DFT results

## F_i near the a-HfO2/a-InGa3Zn2O8 interface, within the a-HfO2 film, 0.1 Å away from interface no. 1, (1 Hf, 1 Zn)-coordinated at net charge +1, (2 Hf, 1 Zn)-coordinated at net charge -1
TASK results
remark: one site in one model; one charge is only metastable; the glass itself may hold the carrier; the same calculation in HSE06 missed its lab check
trap energy ET − EV for the +1/0 transition, with respect to the a-InGa3Zn2O8 valence band: -0.22 eV
trap energy ET − EV for the 0/-1 transition, with respect to the a-InGa3Zn2O8 valence band: 0.39 eV

## gaseous Zr(C14H24N)(C7H7) (C14H24N has SMILES Cc1c(C(C)(C)C)[n-]c(C(C)(C)C)c1C, C7H7 has SMILES C1=CC=C[CH-]C=C1), from the crystal with space group P212121, 4 formula units per primitive cell
r2SCAN on an unrelaxed geometry taken from a crystal results
energy of the S = 1 state relative to the S = 0 state: 193 kJ/mol

## breakdown of MoO(C2H4)Cl2 already adsorbed on molybdenum (110) into MoOCl2* and C2H4*
harmonic transition-state theory on optB88-vdW//rev-vdW-DF2 results
remark: the same calculation in rev-vdW-DF2 missed its lab check on barriers; further bonds break past the saddle
base-10 logarithm of the forward reaction rate constant in s⁻¹ at 200 °C: 7.0
base-10 logarithm of the forward reaction rate constant in s⁻¹ at 300 °C: 8.1
base-10 logarithm of the forward reaction rate constant in s⁻¹ at 400 °C: 8.9
log10 of the site-normalized backward rate constant in s⁻¹ at unit coverages, 300 °C: 6.1

## gaseous GeH3(nPr)
PBE0-D3(BJ) results
dipole moment: 0.86 D
highest occupied molecular orbital eigenvalue, ε_HOMO: -8.25 eV
computed E_gap (HOMO-LUMO): 8.05 eV
vibrational zero-point energy: 306.9 kJ mol⁻¹
molar entropy under standard conditions of pressure, 298 K: 341 J/(mol K)
harmonic wavenumber of the strongest infrared band: 2135 cm-1